Q: What does r2SCAN (VASP) give for substitutional Al on the C site at the (4,4) quadruple Shockley stacking fault on the (0001) plane in SiC in P63mc, no. 186 (4H polytype, Zhdanov numbers counted towards the Si face, charge -1, relative to its cubic site in the bulk on the polar fault's lower-energy side) (remark: not checked against measurements; uncertain by about 0.01 eV from the potential step across the fault)?
A: The site energy at 0.9 Å from the fault center toward the cation face (hexagonal stacking) is 0.125 eV, the relative defect energy ΔE at a cubic (k) site 1.6 Å from the fault mid-plane towards the anion-polar face is 0.083 eV, the E_site at d = 3.5 Å from the fault center (cation-face side, cubic layer) is 0.113 eV, the relative defect energy ΔE at a cubic (k) site 4.1 Å from the fault mid-plane towards the anion-polar face is 0.187 eV and the relative energy of the site in a hexagonally stacked layer 14.2 Å from the fault centre towards the anion-terminated face is 0.308 eV.